| Formula | System | Theory | Remark | Binding energy (positive if bound) relative to 2 separate atoms of interstitial H 8.4 Å into the Si (Fermi level at the CBM of Si) [eV] |
|---|---|---|---|---|
| Si vacancy with 2 added H atoms near the Si2N2O/Si(001) interface | z = 3.5 Å into Si, with z = 0 at interface 1 | r2SCAN meta-GGA | one site in one model; a nearby site is lower; a lower state of another sort isn't counted; a broken-symmetry spin state; includes a wider rearrangement of the stack; not checked against measurements | 4.93 |